Calculated properties

In5GaAl4P10 (space group Pm); PBEsol; volume 23 Å³ per atom
N₂SiZn (space group R3m), (112̄0) surface plane, thickness t = 6.1 Å; PBE; ionisation energy 5.6 eV
As₃Ga₂In (space group R3), Zn-on-In substitution (site 2 of 2), 1 in every 4 substituted; PBEsol; a-axis lattice constant 7.010 angstrom; lattice parameter c 20.20 angstrom; mean dopant–neighbour distance over the 4 closest atoms 2.427 angstrom; relative change in volume per atom -2.357 %
CuLaOSe (space group P4/nmm), (100) surface plane, thickness t = 8.0 Å; PBEsol; ionisation energy 3.7 eV
pyrophanite (MnO₃Ti), neutral Ti vacancy, 40 atoms per supercell; PBEsol; average outward displacement of the defect's nearest neighbors 0.240 angstrom; maximum displacement of a host atom from its unrelaxed position 0.309 angstrom
Ge₂Ni₃Si₃Ti₄ (space group C2); optB88-vdW (remark: doubtful: it includes the strain energy of another functional's geometry); enthalpy of formation -0.3 eV per atom
AlO₇ScSi₂ (space group C2); SevenNet-l3i5+D3(BJ) (machine-learned potential); volume 11 Å³ per atom
Al₂Cu₃, (001) thin film, t_film ≈ 8 Å, surface ∥ parent {210}_cubic; PBEsol; a-axis lattice constant 3.630 angstrom; b-axis length 8.127 angstrom; avg. NN distance rNN 2.466 angstrom; geometric thickness (center to center of the outermost atoms) 7.126 angstrom
InLuO₈Ta₂ (space group P2), Hf-on-Lu substitution, 1 in every 4 substituted; PBEsol; calculated widest DOS gap near the Fermi level EF 3.521 eV; calculated ε(lowest unoccupied) − ε(highest occupied) 0.000 eV
CuPt-ordered Ga2PAs (space group R3m); HSE06@PBE; calculated lowest direct bandgap 1.829 eV; vs experiment: GaP0.5As0.5 (alloy, F-43m): smallest direct gap = 2.04 eV (polycrystal, 1e+17 carriers per cm³, 300 K, electroreflectance)
ordered Hf₀.₅Ti₀.₅GeO₄ (space group Cmmm); PBE; a-axis lattice constant 6.499 angstrom; b-axis length 6.602 angstrom; lattice parameter c 5.977 angstrom
wurtzite AlSb (space group P6₃mc), (112̄0) surface plane, thickness t = 13.1 Å; PBEsol; E_vac − E_CBM 3.9 eV; vs experiment: AlSb (cubic, F-43m): electron affinity = 3.6 eV
HfS₂Se₂Sn (space group P2/m), freestanding sheet, 3-layer-thick film; LDA (remark: doubtful); electronic density of states near the Fermi level (within about 0.2 eV) 0.188 states/eV per atom
ordered K₀.₅Na₀.₅LiTe (space group Pmma), (110) surface plane, thickness t = 7.0 Å; PBE+D3(BJ) (remark: doubtful: it includes the strain energy of another functional's geometry); surface energy per unit area 0.5 J/m2
D019 Ti3Sn (space group P63/mmc), (0001) surface, 7.0 Å film; RPBE; calculated electronic band gap 0.0 eV
CdCl₂ (space group R3̄m), freestanding sheet, layer count 1; revPBE+D3(BJ); ionisation energy 7.9 eV